DFT (PBEsol) predicts that MnNiZn$_{3}$Cd$_{3}$ (Amm2, orthorhombic) has a mean distance from Cd to its 12 nearest neighbours of 2.799 Å.